Calculated properties

Crystal & Symmetry & System & Theory & Strain perpendicular to the (112̄0) plane [%] \\
\hline
Hg₄Se₃Te & No. 160 & (112̄0) biaxial strain, ε = -1.2% & r²SCAN & 1.253 \\